Simulation summary

An isolated sheet of Ta2WS6 in #8 (2L) was studied in vdW-DF-cx, where its N(E) within ~0.2 eV of EF equals 0.542 states/eV per atom.
A sheet of GaAlTe2 in P3m1 (2 layers) was studied in MS2, where its E_vac − E_VBM equals 5.46 eV.
The (110) surface of CoAuSb4 in P2/m (9.5 Å film) was studied in PBEsol, where its surface energy γ equals 0.68 J/m2.
ZrHfO4 in #11 was studied in PBEsol, where its calculated largest Eg near the Fermi energy equals 4.417 eV and its calculated gap between the highest occupied and lowest unoccupied levels equals 4.417 eV.
Within PBEsol, the (0001) surface of Zr3CN in R-3 (21.1 Å film) is found to have a surface energy γ of 2.96 J/m2.
As_Ge (site 1 of 2) in Si3Ge2Sn in #156 (doped with 25% arsenic) was studied in LDA, where its calculated gap between the highest occupied and lowest unoccupied levels equals 0.000 eV.
InGaTe2 in I222 was studied in PBE, where its heat of formation equals -0.25 eV/atom.
Within PW91, v_Te⁰ (6-fold site) in a sheet of Sb2Te3 (biaxial ε∥ = -2%, cell size 45 atoms, Sb-rich chemical potentials) (remark: doubtful: it includes the strain energy of another functional's geometry) is found to have a formation energy of 1.47 eV.
Within RPBE, Sn6Ge3PbSi2(100) in #5 (film 6.6 angstroms in thickness) is found to have a work function Φ of 4.44 eV.
PbSiCSn in #8 was studied in r²SCAN, where its atomic volume equals 22.3 Å^3/atom.
Within PBEsol, Cd substituting for Zn in ZnIn2 in I4/mcm (25% Cd) (remark: doubtful: the k-mesh, or the interpolation on it, may be too coarse) is found to have a lattice parameter a of 6.910 angstrom, a unit-cell edge length c of 5.595 angstrom and a mean distance between the dopant and its 2 nearest neighbours of 2.797 angstrom.
Within PBEsol, a vanadium atom occupying a chromium lattice site in CrSi2 in #139 (1/9 substitution) (remark: doubtful) is found to have a N(E) within ~0.4 eV of EF of 0.231 states/eV per atom.
ZrNbN2 in P-6m2 was studied in PBE, where its heat of formation equals -1.37 eV/atom.
Within HSE06, the (11-20) surface of CdHgSTe in P3m1 (8.7 Å film) is found to have an E_vac − E_VBM of 5.98 eV.
Within PET-MAD-S 1.6 (machine-learned potential), AgCuBr2(11-20) in #160 (film 8.4 angstroms in thickness) is found to have a surface energy γ of 0.08 J/m2.
A sheet of TiZrNTe2 in R3m (3 layers) was studied in PBE+D3(BJ), where its N(E) within ~0.2 eV of EF equals 0.405 states/eV per atom.
MgCdZnO3(11-20) in #156 (film 8.4 angstroms in thickness) was studied in PBE, where its mean nearest-neighbor separation equals 1.981 angstrom, its geometric slab thickness excluding atomic radii equals 7.276 angstrom and its shortest nearest-neighbor distance equals 1.863 angstrom.
Within PBEsol, a (110) film of InP (about 8 Å thick, with Sb for the outermost P) is found to have a mean nearest-neighbor separation of 2.573 angstrom, a thickness between the outermost atoms of 7.524 angstrom and a minimum distance d_min from a substitution site to any atom in the rest of the slab of 2.742 angstrom.
Zn2InGaAl2O8 in C2/m was studied in MACE-MPA-0+D3(BJ) (machine-learned potential), where its Hill-averaged shear modulus GH equals 78.69 GPa, its polycrystalline Young's modulus (Hill) equals 205.2 GPa, its Γ-point frequency of the computational cell's topmost phonon branch equals 661.1 1/cm and its enthalpy of mixing ΔH_mix from the Imma end members ZnInAlO4 and ZnGaAlO4 equals 7.205 meV atom⁻¹.
V_Al⁰ (site 3 of 3) in MoAl5 in #182 (36-atom supercell, Al-rich conditions) was studied in PBE, where its formation energy equals 2.00 eV.
half-Heusler YPtSb(110) (film 13.9 angstroms in thickness) was studied in PBE (remark: doubtful: it includes the strain energy of another functional's geometry), where its surface energy γ equals 1.11 J/m2.
Within PBE, RbGaF4(100) in #119 (film 7.4 angstroms in thickness) is found to have a CBM depth below vacuum of 3.41 eV.
Within PBE, a neutral Ti-on-Ba antisite in BaTiO3 in Pm (30-atom cell, from the pure elements) is found to have a formation energy of 2.30 eV.
Within HSE06@PBE, the (101) surface of Bi2O2Se in I4/mmm (3.7 Å film) is found to have a CBM depth below vacuum of 3.18 eV.